First-principles data

Crystal, Functional, Energy relative to the initial configuration [eV]
"Si with 1 C, 1 P and 1 H added and 1 host atom(s) removed (charge state +2, configuration 727910)", PBEsol, -2.31